First-principles data

At the r²SCAN+rVV10 level, Cs4TeI2 in I4/mmm shows a magnetic moment per atom of 0.00 μB/atom.
According to r2SCAN meta-GGA, the (10-11) surface of wurtsalt N2ZnZr (remark: may be polar) has a surface energy γ of 1.62 J/m².
At the r2SCAN meta-GGA level, tetragonal Al4AsGaSb4 in I-4, no. 82 shows a cell volume per atom of 27.9 Å³/atom.
At the r²SCAN+rVV10 level, tetragonal As4In2SnZn in I-4, no. 82 shows a cell volume per atom of 26.5 Å³/atom.
According to r²SCANh, tetragonal Al2N4SnZn in I-4, no. 82 has a calculated Eg (direct) of 2.97 eV, a theoretical density of 5.20 g/cm³ and a decomposition energy (negative if stable) of 15 meV per atom.
At the HSE06 hybrid DFT level, Tl4Al3Si3O12F in P-43n shows a calculated bandgap energy of 5.16 eV.
At the HSE06 hybrid DFT level, tetragonal AlCuP4Si2 in I-4, no. 82 shows a magnetic moment per atom of 0.00 μB/atom.
At the r²SCAN+rVV10 level, K2LiCoH6 in Pnnm shows a cell volume per atom of 12.2 Å³/atom.
According to r2SCAN meta-GGA, orthorhombic AlNb5SnTa in Pmm2, no. 25 has a modulus of rigidity of 43 GPa and a Young's modulus (Y) of 120 GPa.
At the r²SCAN+rVV10 level, triclinic Cs3F16O2P3 in P-1, no. 2 shows a cell volume per atom of 15.1 Å³/atom.
According to GGA-PBEsol, rhombohedral Li2N6Ti5 in R-3m, no. 166 has a theoretical density of 4.77 g/cm³, a decomposition energy (negative if stable) of 22 meV per atom and a DOS(EF) of 0.36 per eV per atom.
At the r2SCAN meta-GGA level, orthorhombic Al7GeSc3Zn in Cmcm, no. 63 shows a r2SCAN electron-phonon resistivity at 300 K in the lowest-resistivity direction of 14.66 μΩ cm.
At the r²SCAN+rVV10 level, orthorhombic Nb4SnTeTi2 in Pmmm, no. 47 shows a theoretical density of 8.20 g/cm³, a decomposition energy (negative if stable) of 77 meV per atom, a cohesive energy per atom of 5.67 eV per atom and a DOS(EF) of 1.03 per eV per atom.
According to r2SCAN meta-GGA, cubic InMgNb6 in Pm-3, no. 200 has a formation energy of 0.10 eV per atom.
According to r²SCAN+rVV10, the (11-1) surface of monoclinic F10KLi2O2Rb3Y2 in C2/c, no. 15 (remark: perhaps lowered by a distortion) has a surface energy γ of 0.44 J/m².
According to r²SCAN+rVV10, RaZrSe3 in P63cm has a calculated bandgap energy of 0.12 eV.
According to r2SCAN meta-GGA, the (0001) surface of hexagonal Au5N3V4 in P-6m2, no. 187 has a surface energy γ of 0.63 J/m².
At the Boltzmann equation in PET-MAD, on a structure that the potential relaxed and DFT didn't level, Sr3LaO4 in P4/mmm (temperature: 300) shows a MLIP-predicted mean relative line width of the phonon modes at 300 K from the Peierls-Boltzmann equation of 3.80 %, a wave-like tunneling fraction of κL at 300 K from the Boltzmann transport equation with a machine learning potential of 5.00 %, a 4ph share of the total scattering rate of heat-carrying phonons at 300 K (phonon BTE with an ML potential) of 10.0 % and a phonon mean-free-path at a normalised accumulated thermal conductivity of 0.5 at 300 K (Peierls–Boltzmann equation, ML interatomic potential) of 50.2 nm.
According to HSE06 hybrid DFT, CaPbSnTe3 in Imm2 has a calculated Eg (direct) of 1.36 eV.
At the r²SCAN+rVV10 level, rhombohedral Pt2S3 (platinum sesquisulfide) in R-3m, no. 166 shows a bulk modulus B of 59 GPa.
At the r2SCAN meta-GGA level, orthorhombic AlCo6Fe5 in Immm, no. 71 shows a formation energy of -0.28 eV per atom.
At the r2SCAN meta-GGA level, the (110) surface of cubic InLuRh2 in Fm-3m, no. 225 shows a surface energy γ of 1.52 J/m².
At the r2SCAN meta-GGA level, GaAl2SI5 in P-1 shows a theoretical density of 3.02 g/cm³ and a cohesive energy per atom of 2.88 eV per atom.
According to derived from AMSET without the carriers' screening of phonons (r²SCAN's bands fitted to HSE06's, with spin-orbit coupling), and from the phonons' Boltzmann equation (r²SCAN+rVV10), monoclinic Se4Sn2Zr in C2/m, no. 12 has a dimensionless figure of merit at 900 K, optimised over electron concentration, with the phonon thermal conductivity scaled from 300 K of 0.99.